Task: estimate the DFT (r2SCAN) result for a neutral vacancy on the N sublattice (site 1 of 6) in ordered Hf$_{0.5}$Zr$_{0.5}$N [Pm] (24-site supercell, all Δμ = 0 relative to the elemental phases) (remark: doubtful).
Answer: E$_{form}$ 3.53 eV

Task: estimate the DFT (PBE) result for Ru$_2$SrAs$_2$(100) surface [I4/mmm] (t$_{film}$ = 6.2 Å).
Answer: work function φ 3.56 eV

Q: What does DFT (r2SCAN) give for NiS [Fm-3m] (remark: doubtful: it includes the strain energy of another functional's geometry)?
A: The ΔH$_f$ is -0.33 eV/atom.
Experimentally, NiS (millerite, R3m) has a formation enthalpy of -82 kJ/mol (298.15 K).

Task: estimate the AM05 result for the (11-20) surface of Cd2ZnS2Se [P3m1] (4.1 Å film).
Answer: CBM depth below vacuum 3.34 eV

Task: estimate the DFT (PBEsol) result for a neutral N vacancy (next to 1 In and 3 Sc) in InScN2 [P3m1] (under -1% of biaxial strain in the (0001) plane, 36-atom cell) (remark: doubtful: the moment doesn't fit the electron count, so bands are partly filled on this k-mesh).
Answer: net spin magnetization integrated over the cell 0.777 μB and largest on-site spin moment 0.065 μB

Task: estimate the DFT (PBEsol) result for HgCd$_2$SeTe$_2$ [P3m1].
Answer: volume 32.3 Å^3/atom

Q: What does DFT (PBEsol) give for MgCaGe$_2$Si$_2$ [R3m]?
A: The c$_{33}$ is 91.52 GPa and the c$_{44}$ is 35.47 GPa.

Task: estimate the HSE06@PBE result for the (11-20) surface of YAlO3 [R-3c] (5.3 Å film).
Answer: theoretical VBM–CBM gap 5.53 eV